DFT results

the gas-phase dissociative electron attachment e⁻ + B(SiMe3)Cl2 → B(SiMe3)Cl + Cl⁻ was studied in B2GP-PLYP-D3(BJ)//ωB97X-D3(BJ) (remark: not checked against measurements), where its Eth (thermochemical, 0 K) equals 1.54 eV.

Within PBE0-D3(BJ)//ωB97X-D3(BJ), the gas-phase dissociative electron attachment e⁻ + Zr(NH2)2(NMe2)2 → Zr(NH2)2(NMe2)⁻ + NMe2 (remark: not checked against measurements) is found to have an Eth (thermochemical, 0 K) of 3.53 eV.

Within B2GP-PLYP-D3(BJ)//ωB97X-D3(BJ), the gas-phase dissociative electron attachment e⁻ + WO2(NMe2) → WO2 + NMe2⁻ (remark: not checked against measurements) is found to have an Eth (thermochemical, 0 K) of 3.98 eV.

Within PBE0-D3(BJ)//ωB97X-D3(BJ), H-atom loss on electron ionization of gaseous GeHBr2 (products: GeBr2⁺ + H + 2 e⁻) (remark: not checked against measurements) is found to have an Eth (thermochemical, 0 K) of 10.89 eV.

the electron-induced dipolar dissociation of gaseous CoCl(CO) into Cl⁻ and Co(CO)⁺ was studied in ωB97M-V//ωB97X-D3(BJ) (remark: not checked against measurements), where its Eth (thermochemical, 0 K) equals 7.75 eV.

Within r2SCAN-D4//ωB97X-D3(BJ), the gas-phase dissociative electron attachment e⁻ + ZrEtCl3 → ZrCl3 + C2H5⁻ (remark: not checked against measurements) is found to have an Eth (thermochemical, 0 K) of 3.08 eV.

Within r2SCAN-D4//ωB97X-D3(BJ), the gas-phase dissociative ionization e⁻ + CuI2 → CuI⁺ + I + 2 e⁻ (remark: not checked against measurements; the double hybrid and the other functionals disagree; includes a large, rough spin-orbit shift) is found to have an Eth (thermochemical, 0 K) of 11.10 eV.

the gas-phase dissociative electron attachment e⁻ + AlHMeCl → AlMeCl⁻ + H was studied in PBE0-D3(BJ)//ωB97X-D3(BJ) (remark: not checked against measurements), where its Eth (thermochemical, 0 K) equals 1.95 eV.

Within PBE0-D3(BJ)//ωB97X-D3(BJ), the gas-phase dissociative ionization e⁻ + MoOCl(OiPr) → MoCl(OiPr) + O⁺ + 2 e⁻ (remark: not checked against measurements) is found to have an Eth (thermochemical, 0 K) of 20.35 eV.

the gas-phase dissociative electron attachment e⁻ + ZnMe(CH2Ph) → ZnMe⁻ + CH2Ph was studied in PBE0-D3(BJ)//ωB97X-D3(BJ) (remark: not checked against measurements), where its Eth (thermochemical, 0 K) equals 1.74 eV.

the gas-phase dissociative electron attachment e⁻ + EtOH → OEt + H⁻ (parent molecule: ethanol) was studied in r2SCAN-D4//ωB97X-D3(BJ) (remark: not checked against measurements; a structure keeps a stray imaginary mode), where its Eth (thermochemical, 0 K) equals 3.44 eV.

Within PBE0-D3(BJ)//ωB97X-D3(BJ), the gas-phase dissociative ionization e⁻ + SO2Br2 → SO2Br + Br⁺ + 2 e⁻ (remark: not checked against measurements) is found to have an Eth (thermochemical, 0 K) of 13.62 eV.